## H interstitial near the m-HfO2(001)/a-SiO2 interface, 0.6 Å into the monoclinic HfO2 from interface 2, bonded to 1 O at charge +2, bonded to 1 Hf + 1 Si at charge -1
HSE06 results
remark: one site in one model; its depth differs with its charge
spin-only total magnetic moment of the supercell, charge state +1: 0.00 μ_B
shortest bond length of the H atom, to O, charge state +1: 1.03 Å
atomic charge of H in the intrinsic atomic orbital basis, charge state +1: 0.37 e

## V_O with H and F added, near the amorphous HfO2/amorphous In3GaZn2O8 interface, at a depth of 0.5 Å in amorphous In3GaZn2O8 from interface 1
HSE06 results
remark: one site in one model
spin-only total magnetic moment of the supercell, charge state +2: 0.00 μ_B